First-principles data

Task: estimate the a dielectric-dependent hybrid with spin–orbit coupling result for the SrZrₓTi₁₋ₓO₃ (x = 0.25)/KₓAg₁₋ₓNbO₃ (x = 0.5) heterojunction, coherently strained to (001)-oriented SrTiO₃ (remark: this method failed a lab check: barrier for electrons).
Answer: conduction-band offset (second layer minus the first layer) -0.606 eV

Task: estimate the r2SCAN+rVV10 with HSE06 band edges result for a BaWO₄(001) [I4₁/a]/PbTiO₃(100) [P4mm] stack.
Answer: valence-band offset (film minus the substrate) -2.30 eV and conduction-band offset (film minus the substrate) 1.06 eV

Q: What does r2SCAN+rVV10 give for Ag(111) [Fm3̄m] on top of CaSnO₃(0001) [R3̄] (remark: this method failed a lab check: work of separation)?
A: The ideal work of separation is 0.623 J/m².

Q: What does r2SCAN+rVV10 with HSE06 band edges give for I-42m Cu2HgSiTe4(001) on Pbam PbZrO3(001)?
A: The valence-band offset (film minus the substrate) is 1.40 eV and the conduction-band offset (film minus the substrate) is -1.44 eV.

Task: estimate the r2SCAN+rVV10 with HSE06 band edges result for a Ba₂HfS₄(001) [I4/mmm]/Si(110) [Fd3̄m] stack, lattice match 2.
Answer: valence-band offset (film minus the substrate) -1.84 eV and conduction-band offset (film minus the substrate) -1.33 eV

Task: estimate the r2SCAN+rVV10 with HSE06 band edges result for monolayer InSe on Ru(0001) (remark: this method failed a lab check: a barrier's change between two contacts, against spectra).
Answer: Schottky barrier to the conduction band 0.408 eV and Schottky barrier to the valence band 2.00 eV

Q: What does r2SCAN+rVV10 give for Mo(100) [Im3̄m] on top of YSi₂(001) [I4₁/amd]?
A: The ideal work of separation is 4.49 J/m², the closest atomic contact across the interface is 2.44 angstrom and the contact potential difference is -0.490 eV.

Q: What does r2SCAN+rVV10 give for Fm-3m Ar(111) on P3121 GaPO4(0001)?
A: The ideal work of separation is 0.160 J/m², the closest atomic contact across the interface is 2.82 angstrom and the interface dipole potential is -0.360 eV.